Computed values

| crystal | symmetry | case | method | remark | result |
|---|---|---|---|---|---|
| amorphous Ga-Zn oxide (Ga:Zn = 1:5) | - | O atom (bonded to 1 Ga and 2 Zn; 2.95 Å from the defect) at an O vacancy holding one H (charge +1; as H on metal; the missing O was bonded to 1 Ga and 3 Zn; nearest metals Ga at 1.8 Å, Zn at 2.1 Å, Zn at 2.6 Å, Zn at 2.8 Å and Ga at 3.2 Å) | r²SCAN | such values missed their lab check; a learned potential made the glass | C_Q (e²qQ/h) of ¹⁷O 5.06 MHz; ηQ 0.38 |
| quartz (SiO₂) | P3₂21, No. 154 | P(Si)–S(O) center, lowest-energy configuration for each charge state | r²SCAN | the pair may not be bound; not checked against measurements | relaxation volume (charge state +2, electron reservoir at the VBM) 0.3 Å3; charge-state +2 relaxation volume, Fermi level pinned to the conduction band edge 30.2 Å3 |
| sapphire (Al₂O₃) | - | Na(Al), q = 0, S = 1, approximate C1 symmetry | PBEsol on HSE06 geometries | - | total net spin on aluminum atoms -0.01 electrons; total net spin on sodium atoms 0.02 electrons; total net spin on oxygen atoms 1.99 electrons |
| reaction Ta((CH3)3CN)(N(CH3)2)3(g) + 2 SiH2Cl2(g) → TaSi2(s) + CH3C(CH2)CH3(g) + 2 CH3NCH2(g) + 2 HCN(g) + 7/2 H2(g) + 4 HCl(g) | - | - | CCSD(T) with measured sublimation enthalpies and rev-vdW-DF2's formation energy of the solid | - | reaction enthalpy at 298 K 8.10 eV |
| Al4Sb3As | P-43m | Sn on Sb's site, an ordered alloy | DD-RSH-CAM | not converged with the cell's size; this method missed its lab check on levels | PL FWHM (300 K, electron capture, initial charge 0) 0.23 eV |
| a regular Ge-Ge bond near the interface of GeO2 on Ge(001) (model 2) | - | 0.0 Å into the Ge from interface 1, total charge 0, reaction: Ge-Ge + HF → Ge-F + H-Ge | r²SCAN+rVV10 + transition-state theory with a kT/h prefactor | one path at one site in one model; may include a change elsewhere in the stack; the products have a lower arrangement; not checked against measurements | decadic logarithm of the ZPVE-corrected rate constant of the reverse reaction in s⁻¹ at 125 °C -0.2; decadic logarithm of the ZPVE-corrected rate constant of the reverse reaction in s⁻¹ at 400 °C 5.4 |
| AlN constrained to the flat-layered hexagonal structure and containing 18.8% Mg on a cation basis plus compensating V_N on 6.25% of the N sublattice | - | zero pressure, one Al₃₉Mg₉N₄₅ SQS | PBEsol | not checked against measurements | unit-cell dimension a 3.363 angstrom; unit-cell edge c 4.178 angstrom |
| Si-O bond cleavage in the Si(OH)₃-OC₂H₅ cluster model of deposited SiO₂ by HF in aqueous solution | - | 3 additional explicit water molecules, 1 M etchant, associative mechanism | ωB97M-V/SMD//B3LYP-D4 | this method missed its lab check | electronic energy of the pre-reaction complex with respect to the separated reactants -39.6 kJ mol⁻¹; electronic energy of the Si–F bond-forming first transition state with respect to the separated reactants -3.6 kJ mol⁻¹; Eel(INT1, adduct) − Eel(separated reactants) -28.6 kJ mol⁻¹; electronic energy of the transition state involving 2 hydrogen transfers (TS2) referenced to the infinitely separated reactants -23.5 kJ mol⁻¹; ΔE_elec of INT2 (adduct) vs. separated reactants -54.6 kJ mol⁻¹; TS3 electronic energy (Si-O bond breaks, vs. free reactants) -49.7 kJ mol⁻¹ |
| TiC | Fm-3m | Ga on C's site, rich limits set by the pure elements or spontaneous vacancies, ignoring other compounds | optB86b-vdW on r²SCAN geometries | not checked against measurements | solution energy of Ga under Ti-rich conditions, relative to bulk Ga 2.73 eV; solution energy of Ga under C-rich conditions, relative to bulk Ga 3.59 eV |
| hydrogen interstitial near the interface between orthorhombic Hf₀.₅Zr₀.₅O₂(100) and amorphous Al₂O₃ | - | orthorhombic Hf₀.₅Zr₀.₅O₂, 0.2 Å from interface 2, O CN = 1 at q = +1, Al CN = 1 at q = -1 | r²SCAN | one site in one model; its depth differs with its charge; the same calculation in HSE06 missed its lab check | defect charge transition energy (+1/-1) above the valence band edge of orthorhombic Hf₀.₅Zr₀.₅O₂ 2.93 eV |
| amorphous In-Ga oxide (In:Ga = 1:5) | - | Ga atom (bonded to 5 O; 2.33 Å from the defect) at interstitial H (charge -1; as a hydroxyl; nearest metals Ga at 2.3 Å, Ga at 2.8 Å, Ga at 2.8 Å, Ga at 2.8 Å and Ga at 3.2 Å) | HSE06 on r²SCAN geometries | such values missed their lab check; a learned potential made the glass; the structure isn't a minimum in HSE06; metals trap two of the electrons, and in HSE06 such forms are almost never as stable as charge +1 | nuclear quadrupole coupling constant C_Q of ⁷¹Ga -17.0 MHz |
| gas-phase Pd(O₂CH)⁺ production via e⁻ + Pd(O₂CH)₂ → Pd(O₂CH)⁺ + O₂CH + 2e⁻ | - | - | CCSD(T)//ωB97X-D3(BJ) | not checked against measurements; spin-contaminated | Eth (thermochemical, 0 K) 12.64 eV |